r²SCAN gives AgOsO$_{3}$ (space group C2/m) a total magnetic moment per atom of 0.00 Bohr magnetons per atom.